First-principles data

According to v2-sregTM, CoIn6 (P4/mmm) has a DOS near E_F (about ±0.4 eV) of 0.618 states/eV per atom.
At the r²SCAN level, ordered Ba₀.₅Ca₀.₅Au₅ (Pmmm, no. 47) shows a DOS near E_F (about ±0.4 eV) of 0.346 states/eV per atom.
According to r2SCAN+D3(BJ)-ATM+SOC, a neutral copper monovacancy in YCu₂Sb₂S₂O₄ (I4/mmm, no. 139) (44 atoms per supercell) has a DOS near E_F (about ±0.4 eV) of 0.323 states/eV per atom.
According to r2SCAN+rVV10, intermetallic Ti₁₂Al₂SnPb (P3m1, no. 156) has a DOS near E_F (about ±0.4 eV) of 0.988 states/eV per atom.